Formula  Symmetry  Theory  Remark  E_onset (direct absorption, α = 1/μm) [eV]  Theoretical absorption onset relative to the band gap [eV]  E_onset (direct absorption, α = 10/μm) [eV]  Direct-transition absorption coefficient α(589 nm) [per μm]  Ideal solar cell efficiency for a 0.5 μm thick absorber with direct absorption only [%]
orthorhombic Rb₂MoO₂F₄  Cmc2₁  r2SCAN shifted to the HSE06 gap  -  5.52  0.26  6.04  0.00  0.0
monoclinic Sr₂Al₂GeO₇  P2₁  r2SCAN shifted to the HSE06 gap  -  5.67  0.29  6.82  0.00  0.0
orthorhombic CaTi₂O₂(PO₄)₂  Fdd2  r2SCAN shifted to the HSE06 gap  -  4.73  0.37  5.06  0.00  0.0
K2AgGeBr5  Cmc21  r2SCAN+rVV10 shifted to the HSE06 gap  -  3.63  0.68  4.41  0.00  0.8
C11H14N4O5  P-1  r2SCAN+rVV10 shifted to the HSE06 gap  -  4.39  0.07  4.40  0.00  0.0
triclinic C₁₃H₁₁ClF₃NO₂  P-1  r2SCAN+rVV10 shifted to the HSE06 gap  -  4.22  0.02  4.22  0.00  0.0
monoclinic Ba₃O₂Br₂  C2/m  r2SCAN+rVV10 shifted to the HSE06 gap  -  4.60  0.82  5.61  0.00  0.0
C7H11MnN2O4P  P21  r2SCAN+rVV10 shifted to the HSE06 gap  -  3.29  0.04  6.09  0.00  1.1
queitite (Pb₄Zn₂Si₃O₁₁(SO₄))  -  r2SCAN shifted to the HSE06 gap  -  5.05  0.27  5.37  0.00  0.0
monoclinic Sr₂YbSbO₆  P2₁/c  r2SCAN shifted to the HSE06 gap  -  5.05  0.04  8.92  0.00  0.0
Ca3Co3(AsO4)4  P21/c  r2SCAN+U shifted to the HSE06 gap  -  4.33  0.13  5.84  0.00  0.0
trigonal K₂Np(PO₄)₂  P-3  r2SCAN shifted to the HSE06 gap  -  4.25  0.20  5.69  0.00  0.0
triclinic ordered Na₁.₅Li₀.₅NpO₃  P-1  r2SCAN shifted to the HSE06 gap  -  3.32  0.03  3.39  0.00  2.2
orthorhombic Co₆OF₁₁  Amm2  r2SCAN+U shifted to the HSE06 gap  -  2.91  0.25  2.95  0.00  4.9
monoclinic Rb₂DyYS₄  P2/m  r2SCAN+rVV10 shifted to the HSE06 gap  4f levels left out  3.87  0.65  3.94  0.00  0.1
Cs2MgGeS4  Fddd  r2SCAN+rVV10 shifted to the HSE06 gap  -  4.31  0.40  4.58  0.00  0.0
monoclinic Sr₄PbCeO₈  P2/m  r2SCAN shifted to the HSE06 gap  -  3.30  0.24  3.92  0.00  1.7
monoclinic C₂H₄F₂O₆Pb₂S₂  C2/c  r2SCAN+rVV10 shifted to the HSE06 gap  -  5.85  0.02  5.90  0.00  0.0
triclinic C₁₂H₁₃ClO₄  P-1  r2SCAN+rVV10 shifted to the HSE06 gap  -  3.87  0.00  3.88  0.00  0.1
monoclinic C₁₃H₁₅F₃N₂OS  P2₁  r2SCAN+rVV10 shifted to the HSE06 gap  -  4.98  0.03  5.43  0.00  0.0
tetragonal Sr₂SeF₂  I4/mmm  r2SCAN shifted to the HSE06 gap  -  4.25  0.17  4.56  0.00  0.0
LiBi3O4Br2  Amm2  r2SCAN shifted to the HSE06 gap + SOC  -  3.52  0.72  3.77  0.00  1.0
monoclinic K₂InSi₄O₁₀(OH)  P2₁/m  r2SCAN shifted to the HSE06 gap  -  6.45  0.45  7.39  0.00  0.0
orthorhombic CsTaB₂O₆  Pmn2₁  r2SCAN shifted to the HSE06 gap  -  5.59  0.63  5.86  0.00  0.0